First-principles data

* pyrite-type HAlO2, under uniaxial strain of +0.8% in the [001] direction: SCAN CBM effective mass 0.38 m0
* Pb2BiNbO6 (space group Pmm2): PBEsol CBM effective mass 0.55 m0
* ordered Ge0.25Si0.75O2 (space group Cmmm), biaxially strained by +1.6% in the (001) plane, cell otherwise fixed: rev-vdW-DF2 CBM effective mass 0.39 m0
* ordered Ge0.75Si0.25O2 (space group C2), biaxially strained by +2% in the (001) plane, cell otherwise fixed: LDA CBM effective mass 0.48 m0